Calculated properties

| Formula | Symmetry | Case | Method | Remark | Computed bandgap [eV] |
|---|---|---|---|---|---|
| ZrPd2Cu (100) | I4/mmm | 3.9 Å film | BEEF-vdW | - | 0.00 |
| Mo3IrPtAl3 | P3 | - | DFT-HSE06 | - | 0.00 |
| GaSiO3 (11-20) | P-31m | 7.0 Å film | HSEsol | - | 4.63 |
| TiIr2RhAl4 | R-3m | - | DFT (LDA) | not the ground state | 0.00 |
| MgBeSe2 | Cm | - | DFT (LDA) | - | 2.68 |
| Ir5Al6 (001) | Immm | 19.0 Å film | DFT-PBEsol | - | 0.00 |
| Fr4CuBr3 | Cmmm | - | DFT-HSE06 | - | 2.50 |
| Ca3Hf2TaN6 | C2/m | - | DFT-r2SCAN | - | 0.00 |
| Co3PtNi3 | P63/m | - | HSEsol | - | 0.00 |
| TaCu5 (110) | P4/mmm | 5.7 Å film | DFT-HSE06 | - | 0.00 |
| Ag2ZnSnO4 | Pc | - | DFT-HSE06 | - | 1.29 |
| AuCu5 (100) | Cmmm | 11.0 Å film | DFT-r2SCAN | - | 0.00 |